{"formula": "TiCu2Ag6", "sg": "Immm", "xc": "PET-OMat-S (machine-learned potential)", "transverse acoustic velocity vT in polycrystalline form [km s⁻¹]": 1.587, "Debye temperature (elastic) [K]": 210.0}
{"formula": "Ni3B", "sg": "I-42m", "xc": "r2SCAN meta-GGA", "cell parameter a [Å]": 8.335, "c-axis lattice parameter [Å]": 4.171, "theoretical density [g/cm3]": 8.567, "mean nearest-neighbour distance [Å]": 2.075, "average distance from Ni to its 2 nearest neighbors [Å]": 2.085, "lab value": "Ni3B (Pnma): density 8.19 g/cm³ (X-ray)"}
{"formula": "Pt2CuAl", "sg": "I4/mmm", "case": "(100) slab, film 6.0 angstroms in thickness", "xc": "DFT (PBEsol)", "work function Φ [eV]": 5.0}
{"formula": "SrBi2O6", "sg": "P-31m", "case": "zinc replacing bismuth (Zn(Bi)), 1-in-6 replacement", "xc": "DFT (PBEsol)", "calculated largest spacing between adjacent energy levels near the Fermi level [eV]": 0.717, "calculated HOMO-LUMO gap [eV]": 0.000, "lab value": "undoped SrBi2O6 (PbSb2O6 type, P-31m): band gap 1.93 eV"}
{"formula": "Nb2WMo", "sg": "P4/mmm", "case": "neutral vacancy on the molybdenum sublattice (V(Mo)), cell size N_atoms = 32", "xc": "HSE03", "density of states N(E) averaged over approximately EF ± 0.4 eV [states/eV per atom]": 0.655}
{"formula": "Nb4W5", "sg": "I4/mmm", "case": "(100) surface, 4.8 Å film", "xc": "r2SCAN meta-GGA", "work function Φ [eV]": 3.8}
{"formula": "TlInSe", "sg": "C2/m", "case": "(100) surface, 10.8 Å film", "xc": "DFT (PBEsol)", "surface energy per unit area [J/m2]": 0.3}
{"formula": "FePt2", "sg": "I4/mmm", "case": "(001) slab, film 5.7 angstroms in thickness", "xc": "DFT (PBEsol)", "mean nearest-neighbour distance [Å]": 2.598, "separation of the film's two opposite outermost atomic planes [Å]": 3.492, "minimum nearest-neighbour distance [Å]": 2.598}
{"formula": "β-InSe", "case": "iron replacing indium (Fe(In)), 1-in-16 replacement", "xc": "r2SCAN+rVV10", "net magnetic moment of the simulation cell (spin only) [μ_B]": 5, "maximum local spin moment [μ_B]": 3.657}
{"formula": "WC-type HfS", "case": "bromine replacing sulfur (Br(S)), 1-in-18 replacement", "xc": "PET-OMat-S (machine-learned potential)", "energy of substitution [eV]": 2.8}
{"formula": "SrMg4Ge3", "sg": "P4/mmm", "xc": "r2SCAN meta-GGA", "cell parameter a [Å]": 4.532, "c-axis lattice parameter [Å]": 8.764, "theoretical density [g/cm3]": 3.715, "mean nearest-neighbour distance [Å]": 2.778, "average distance from Sr to its 16 nearest neighbors [Å]": 3.522}
{"formula": "Ag2In3Sn3", "sg": "C222", "xc": "HSE06 hybrid DFT", "density of states N(E) averaged over approximately EF ± 0.4 eV [states/eV per atom]": 0.344}
{"formula": "BaSrZn2SiSn", "sg": "P3m1", "case": "(11-20) slab, film 8.9 angstroms in thickness", "xc": "r2SCAN+SOC", "remark": "doubtful: it includes the strain energy of another functional's geometry", "surface energy per unit area [J/m2]": 0.8}
{"formula": "ScZnRhO4", "sg": "Imma", "case": "neutral vacancy on the zinc sublattice (V(Zn)), 28 atoms per supercell, pure elements as reference", "xc": "r2SCAN meta-GGA", "E_f [eV]": 4.4}
{"formula": "Co3Ni5", "sg": "P2/m", "case": "neutral cobalt-on-nickel antisite defect (Co(Ni)) (site 1 of 3), 32-atom cell, Ni-rich growth conditions", "xc": "PET-OMat-S (machine-learned potential)", "E_f [eV]": 0.0}
{"formula": "LaY2In", "sg": "I-4m2", "xc": "r2SCAN meta-GGA", "cell parameter a [Å]": 4.822, "c-axis lattice parameter [Å]": 10.34, "theoretical density [g/cm3]": 5.961, "mean nearest-neighbour distance [Å]": 3.410, "minimum nearest-neighbour distance [Å]": 3.410}
{"formula": "CuO", "sg": "P42/mmc", "case": "Mn substituting for Cu, 1 in 16", "xc": "r2SCAN meta-GGA", "remark": "doubtful: the cells may be in different spin or electronic states, so their differences needn't come from the stated change", "density of states N(E) averaged over approximately EF ± 0.4 eV [states/eV per atom]": 0.221}
{"formula": "La3RhSe2", "sg": "I4/mmm", "xc": "BEEF-vdW", "density of states N(E) averaged over approximately EF ± 0.2 eV [states/eV per atom]": 0.845}
{"formula": "Cs2NaTiBr6", "sg": "Fm-3m", "case": "(110) slab, film 7.7 angstroms in thickness", "xc": "DFT-LDA", "work function Φ [eV]": 4.0}
{"formula": "Zr2InN", "sg": "Cmcm", "case": "(001) slab, film 4.6 angstroms in thickness", "xc": "HSE06 hybrid DFT", "remark": "doubtful: it includes the strain energy of another functional's geometry", "surface energy per unit area [J/m2]": 1.3}
{"formula": "4Hb-TaS2", "case": "gadolinium replacing tantalum (Gd(Ta)) (site 2 of 2), doped with 6.25% gadolinium", "xc": "HSE06+D3(BJ)", "remark": "doubtful: the cells may be in different spin or electronic states, so their differences needn't come from the stated change", "density of states N(E) averaged over approximately EF ± 0.4 eV [states/eV per atom]": 0.310, "spin polarization near the Fermi level [%]": 12.05, "net magnetic moment of the simulation cell (spin only) [μ_B]": 5.835}
{"formula": "Ti2TaBi", "sg": "P4/mmm", "xc": "PET-OMAD-S (machine-learned potential)", "heat of formation [eV per atom]": -0.1}
{"formula": "β-MoGe2", "case": "cadmium replacing germanium (Cd(Ge)), 1-in-18 replacement", "xc": "rVV10", "density of states N(E) averaged over approximately EF ± 0.4 eV [states/eV per atom]": 0.340}
{"formula": "BaMgAu2Al2", "sg": "P-3m1", "case": "lanthanum replacing barium (La(Ba)), 1-in-9 replacement", "xc": "r2SCAN+SOC", "remark": "doubtful", "energy of substitution [eV]": -0.1}